## α-cristobalite SiO2(101) surface with 4.9 single silanol groups per nm², band of the O-H stretch of hydrogen-bonded OH bonded to Si (one mode per cell) at the reacting site after the step O-H* + InMe3 → O-InMe2* + CH4, 1.6 nm² surface cell
r²SCAN+rVV10 results
remark: such values missed their lab check in r2SCAN+rVV10; the product may have lower forms; rough for a hydrogen-bonded group
Morse-corrected vibrational frequency: 3290 1/cm

## β-Si3N4(0001) with 6.0 NH2 and 6.0 NH per nm², band of the symmetric N-H stretch of weakly hydrogen-bonded NH2 bonded to Si (2 modes per cell) at the reacting site after the step N-H* + Hf(MeCp)2Me(OMe) → N-Hf(MeCp)2(OMe)* + CH4, 1.5 nm² cell
r²SCAN+rVV10 results
remark: such values missed their lab check in r2SCAN+rVV10; the product may have lower forms; rough for a hydrogen-bonded group
Morse-corrected vibrational frequency: 3328 1/cm